crystal & space group & system & method & remark & result \\
\hline
BaMn$_2$P$_2$ & I4/mmm & - & r2SCAN meta-GGA & - & average vibrational frequency of the barium atoms 75 cm^-1; average vibrational frequency of the manganese atoms 183 cm^-1; average vibrational frequency of the phosphorus atoms 248 cm^-1 \\
LaGaTeO$_6$ & P$\bar{3}$1c & calculated at 300 K & r2SCAN meta-GGA & - & 50% quantile of the κ$_L$-weighted phonon frequency distribution for a 100 nm grain size 80 cm^-1; 90% quantile of the κ$_L$-weighted phonon frequency distribution for a 100 nm grain size 265 cm^-1 \\
ordered Zr$_{0.25}$Ti$_{0.75}$N & Cmmm & - & r2SCAN meta-GGA & - & electrical resistivity along the a axis at 300 K 21 uOhm cm; 300 K resistivity in the b direction 20 uOhm cm; c-axis resistivity at 300 K 22 uOhm cm \\
monoclinic aluminum orthoniobate & C2/m & - & r2SCAN meta-GGA & - & Fröhlich binding energy for holes 403 meV; electron polaron binding energy (Fröhlich model) 284 meV \\
olivine lithium magnesium orthophosphate & - & free holes & r2SCAN + spin-orbit coupling & - & maximum power factor divided by relaxation time at 300 K 8.1 ×10¹⁰ W/(m K² s); maximum power factor divided by relaxation time at 600 K 18 ×10¹⁰ W/(m K² s); maximum power factor divided by relaxation time at 900 K 23 ×10¹⁰ W/(m K² s) \\
Ca₂ScAlS₅ & Cmc2₁, orthorhombic & T = 600 K & r2SCAN meta-GGA & - & heat-carrier mean free path (median) 2.6 nm; median phonon group velocity (heat-carrying modes) 2.2 km/s; median phonon lifetime (heat-carrying modes) 1.2 ps \\
Li$_2$PtIn & F$\bar{4}$3m & - & r2SCAN meta-GGA & - & resistivity ρ at 300 K 9.0 uOhm cm \\
BaV$_2$F$_{12}$ & C2 & - & r2SCAN and r2SCAN+rVV10 & - & maximum Pockels coefficient r$_{max}$ 3.57 pm/V; maximum n³r 14.2 pm/V; maximum electro-optic figure of merit n³r/ε (ε along the field) 2.18 pm/V \\
Li$_2$SnSe$_3$ & Cc & - & r2SCAN meta-GGA & - & refractive index with the optical electric field at polar angle 66° from the z-axis and azimuthal angle 0° from the x-axis 2.226; n$_b$ 2.279; refractive index with the optical electric field at polar angle 24° from the z-axis and azimuthal angle 180° from the x-axis 2.337 \\
BaLa$_2$Se$_4$ & I$\bar{4}$2d & calculated at 600 K & r2SCAN+rVV10 & - & phononic part of the thermal conductivity 0.84 W m⁻¹ K⁻¹; phonon thermal conductivity of the isotopically pure crystal 0.84 W m⁻¹ K⁻¹; lattice thermal conductivity κ$_L$ for 100 nm grains 0.77 W m⁻¹ K⁻¹; lattice thermal diffusivity (D$_{lat}$) 0.58 mm²/s; volumetric heat capacity at constant volume 1.45 MJ/(m³ K); anharmonic linewidth/frequency (heat-capacity-weighted, %) 3.4 \\
ordered CdSe$_{0.5}$S$_{0.5}$ & I$\bar{4}$2d & free holes & r2SCAN + spin-orbit coupling & - & 300 K Seebeck coefficient when doped to 1e+18 carriers per cubic centimeter 527 μV K⁻¹; 300 K Seebeck coefficient when doped to 1e+19 carriers per cubic centimeter 332 μV K⁻¹; 300 K Seebeck coefficient when doped to 1e+20 carriers per cubic centimeter 159 μV K⁻¹; 300 K Seebeck coefficient when doped to 1e+21 carriers per cubic centimeter 63 μV K⁻¹ \\
KGd(CO$_3$)$_2$ & C2/c & - & r2SCAN meta-GGA & - & percent change in lattice parameter a per 1% change in volume 0.17; percent change in lattice parameter b per 1% change in volume 0.24; % change in c per 1% change in cell volume 0.56 \\
Ti$_3$SnO$_7$ & P2$_1$/m & - & r2SCAN meta-GGA & has imaginary modes & softest phonon mode frequency (negative if unstable) -79 cm^-1; phonon cutoff frequency 952 cm^-1; highest Γ-point LO phonon wavenumber 926 cm^-1 \\
CdCN$_3$H$_6$I$_3$ & Cc & - & r2SCAN meta-GGA & - & powder d$_{eff}$ 2.42 pm/V; maximum SHG coefficient d for parallel pump and harmonic polarizations 4.20 pm/V; Miller coefficient 0.181 pm/V \\
BiMg2O2(PO4) & Pnma & - & r2SCAN meta-GGA & without LO-TO splitting & highest phonon wavenumber at q = 0 (without LO–TO splitting) 1148 cm^-1 \\
Ba$_4$SnSb$_4$ & P4$_2$/nmc & calculated at 300 K & r2SCAN+rVV10 & - & 50% quantile of the κ$_L$-weighted phonon frequency distribution for a 100 nm grain size 34 cm^-1; 90% quantile of the κ$_L$-weighted phonon frequency distribution for a 100 nm grain size 75 cm^-1 \\
Ga$_2$SbS$_4$ & P4/nnc & mobile electrons & HSE06 + spin-orbit coupling & - & 900 K Seebeck coefficient when doped to 1e+18 carriers per cubic centimeter -732 μV K⁻¹; 900 K Seebeck coefficient when doped to 1e+19 carriers per cubic centimeter -533 μV K⁻¹; 900 K Seebeck coefficient when doped to 1e+20 carriers per cubic centimeter -334 μV K⁻¹; 900 K Seebeck coefficient when doped to 1e+21 carriers per cubic centimeter -131 μV K⁻¹ \\
Li$_2$BaMg(PO$_4$)$_2$ & P$\bar{3}$ & - & r2SCAN meta-GGA & - & vibrational frequency with the highest IR intensity 1013 cm^-1; band strength A of the most intense IR absorption 3145 km/mol; total integrated IR intensity 8352 km/mol; max. polar LO freq. 1112 cm^-1 \\
ordered Zr$_{0.5}$Ti$_{0.5}$O$_2$ & I4$_1$/a & mobile electrons & HSE06 + spin-orbit coupling & - & 300 K Seebeck coefficient when doped to 1e+18 carriers per cubic centimeter -727 μV K⁻¹; 300 K Seebeck coefficient when doped to 1e+19 carriers per cubic centimeter -528 μV K⁻¹; 300 K Seebeck coefficient when doped to 1e+20 carriers per cubic centimeter -330 μV K⁻¹; 300 K Seebeck coefficient when doped to 1e+21 carriers per cubic centimeter -136 μV K⁻¹ \\
rhombohedral ferric fluoride & - & calculated at 600 K & r2SCAN+U & - & phononic part of the thermal conductivity 3.3 W m⁻¹ K⁻¹; phonon thermal conductivity of the isotopically pure crystal 3.3 W m⁻¹ K⁻¹; lattice thermal conductivity κ$_L$ for 100 nm grains 3.0 W m⁻¹ K⁻¹; lattice thermal diffusivity (D$_{lat}$) 1.1 mm²/s; volumetric heat capacity at constant volume 3.07 MJ/(m³ K); anharmonic linewidth/frequency (heat-capacity-weighted, %) 6.4 \\
Pb$_2$(HF$_2$)(PF$_6$)F$_2$ & P$\bar{1}$ & free holes & r2SCAN + spin-orbit coupling & - & 300 K Seebeck coefficient when doped to 1e+18 carriers per cubic centimeter 665 μV K⁻¹; 300 K Seebeck coefficient when doped to 1e+19 carriers per cubic centimeter 467 μV K⁻¹; 300 K Seebeck coefficient when doped to 1e+20 carriers per cubic centimeter 272 μV K⁻¹; 300 K Seebeck coefficient when doped to 1e+21 carriers per cubic centimeter 103 μV K⁻¹ \\
Co$_3$SnGe$_2$ & P6/mmm & - & PBEsol + spin-orbit coupling & - & electrical resistivity along the a axis at 300 K 54 uOhm cm; c-axis resistivity at 300 K 3.4 uOhm cm \\
δ-GeS2 & I41/acd & at 600 K & r2SCAN+rVV10 & - & phonon thermal conductivity in the a direction inside one 100 nm grain 0.81 W m⁻¹ K⁻¹; intragrain lattice thermal conductivity along b for a grain size of 100 nm 0.81 W m⁻¹ K⁻¹; intragranular κ$_{lat}$ along the c axis (grain size 100 nm) 0.98 W m⁻¹ K⁻¹ \\
Nb4VO12 & P1 & - & r2SCAN+U and HSE06 & signs depend on the cell's orientation & piezoelectric matrix element e$_{21}$ (stress-charge form) -1.54 C/m2; piezoelectric matrix element e$_{22}$ (stress-charge form) -2.63 C/m2; piezoelectric matrix element e$_{23}$ (stress-charge form) 0.53 C/m2; piezoelectric matrix element e$_{24}$ (stress-charge form) -0.05 C/m2; piezoelectric matrix element e$_{25}$ (stress-charge form) 0.16 C/m2; piezoelectric matrix element e$_{26}$ (stress-charge form) -0.04 C/m2 \\